Compound	System	Theory	Remark	lg(k/s⁻¹) at 200 °C	lg(k/s⁻¹) at 300 °C	lg(k/s⁻¹) at 400 °C
inward diffusion of N at the W(100) surface	1.2 N atoms/nm², from its most stable site up to 2.15 Å deep to that 2.15 to 4.3 Å deep	BEEF-vdW + harmonic transition-state theory on rescaled rev-vdW-DF2 geometries and vibrations	the same calculation in rev-vdW-DF2 missed its lab check	-1.2	1.3	3.0